formula  symmetry  system  method  remark  result
α-Al2O3  R-3c  C on Al's site next to Si on Al's site, in its lowest form at each charge  HSE  not checked against measurements  P_min (q = 0), lowest principal value of the elastic dipole tensor P_ij (P > 0 for expansion) -8.3 eV; second-largest principal component of the elastic dipole tensor for charge state 0 (positive if the defect expands the lattice) -8.3 eV; maximum eigenvalue of the elastic dipole tensor P_ij for q = 0 (positive = expansive) 0.8 eV
gallium mononitride (GaN)  -  (B_Ga–Be_i) defect complex, in its lowest form at each charge  r²SCAN  not checked against measurements  P_min (q = 0), lowest principal value of the elastic dipole tensor P_ij (P > 0 for expansion) -5.6 eV; second-largest principal component of the elastic dipole tensor for charge state 0 (positive if the defect expands the lattice) -5.6 eV; maximum eigenvalue of the elastic dipole tensor P_ij for q = 0 (positive = expansive) 24.7 eV
4H-carborundum  -  (B_C–Ge_Si) defect complex, in its lowest form at each charge  DD-r2SCAN  not checked against measurements  P_min (q = 0), lowest principal value of the elastic dipole tensor P_ij (P > 0 for expansion) 4.1 eV; second-largest principal component of the elastic dipole tensor for charge state 0 (positive if the defect expands the lattice) 14.2 eV; maximum eigenvalue of the elastic dipole tensor P_ij for q = 0 (positive = expansive) 14.6 eV
monoclinic hafnium(IV) oxide  -  (Nb_Hf–O_i) defect complex, in its lowest form at each charge  DD-r2SCAN  the supercell may bias an open shell's anisotropy; not checked against measurements  minimum eigenvalue of the elastic dipole tensor P(q = -2), electron chemical potential at the VBM (positive for a defect that expands the host) -2.2 eV; intermediate principal component of the defect elastic dipole in charge state -2, Fermi energy at the valence-band maximum, positive for a defect that expands the host 1.4 eV; highest principal component of the elastic dipole tensor, P_max (charge state -2, Fermi level at the valence band maximum, positive for expansion of the host) 9.7 eV